Calculated properties

EuSiF6 (space group R-3m) | a learned potential, on slabs that it relaxed and DFT didn't | average surface energy of the equilibrium crystal shape from slabs relaxed with a machine-learned potential rather than DFT: 0.45 J/m^2 | fractional contribution of the dominant facet family to the Wulff surface area, using MLFF-relaxed rather than DFT-relaxed slabs: 73 % | flatness of the Wulff construction from slabs optimized with a machine-learned interatomic potential and not with DFT: 1 | Wulff shape elongation (MLIP-relaxed slabs, no DFT relaxation): 1.74 | sphericity Ψ of the Wulff construction from slabs optimized with a machine-learned interatomic potential and not with DFT: 0.87
NaFe<sub>2</sub>F<sub>6</sub> (space group P312), face: (0 0 1) | a learned potential, on slabs that it relaxed and DFT didn't | average surface energy of the equilibrium crystal shape from slabs relaxed with a machine-learned potential rather than DFT: 0.49 J/m^2 | fractional contribution of the dominant facet family to the Wulff surface area, using MLFF-relaxed rather than DFT-relaxed slabs: 25 % | flatness of the Wulff construction from slabs optimized with a machine-learned interatomic potential and not with DFT: 1.63 | Wulff shape elongation (MLIP-relaxed slabs, no DFT relaxation): 1.01 | sphericity Ψ of the Wulff construction from slabs optimized with a machine-learned interatomic potential and not with DFT: 0.89 | area fraction of {001} facets in the Wulff shape (MLIP-relaxed slabs, no DFT relaxation): 18 %